Crystal, Space group, System, Functional, Specific surface energy [J/m^2]
monoclinic Ba3 Bi2 O16 P4(100) surface, C2/c, "outermost layer a half layer of Ba, subsurface O", r2SCAN, 0.51
AuBe5-type ZrCu₅(100) surface, -, "outermost layer a half layer of Cu, subsurface 2 Cu", r2SCAN, 1.78